Crystal, Space group, System, Functional, Remark, Result
TiTa3Mo4, P4/mmm, "Zr substituting for Ta (site 2 of 3), 1 in 12", r2SCAN+SOC, -, density of states within about 0.4 eV of the Fermi level 1.034 states/eV per atom
Cu4Ga3La2Sn, C222, -, DFT-HSE06, -, density of states within about 0.4 eV of the Fermi level 0.433 states/eV per atom
La2PtAl3, R-3m, -, r2SCAN+SOC, -, density of states within about 0.4 eV of the Fermi level 0.541 states/eV per atom
CrCoNi2S4, P-42m, -, DFT-r2SCAN, doubtful, density of states within about 0.4 eV of the Fermi level 0.503 states/eV per atom; spin polarisation near the Fermi level -30.25 %; largest spin moment on one atom 1.864 μB; energy of mixing from CrNi3S4 and CrCo3S4 in the P-43m structure -45.06 meV/atom
B4BaPt4, I4/m, "C_B center, 1 in 12", DFT-r2SCAN, -, density of states within about 0.4 eV of the Fermi level 0.235 states/eV per atom
PtIrCu2Al6, Cm, -, DFT-HSE06, -, density of states within about 0.4 eV of the Fermi level 0.168 states/eV per atom
AuMg4P4Pd9, Cmmm, middle pair, DFT-PBEsol, -, density of states within about 0.4 eV of the Fermi level 0.260 states/eV per atom
Al5Mo, C2/c, "Si_Mo center, 1 in 6", r2SCAN-L, -, density of states within about 0.4 eV of the Fermi level 0.352 states/eV per atom
MgNi, P63/mmc, -, DFT (LDA), -, density of states within about 0.4 eV of the Fermi level 0.747 states/eV per atom
Hf2PbS4Te4Zr, -, isolated sheet, WC, -, density of states within about 0.4 eV of the Fermi level 0.413 states/eV per atom
SrPd4In, F-43m, -, DFT-HSE06, -, density of states within about 0.4 eV of the Fermi level 0.307 states/eV per atom
CaNi4Sb2, P42/mnm, "neutral H interstitial, 28-atom cell", BLYP, -, density of states within about 0.4 eV of the Fermi level 0.815 states/eV per atom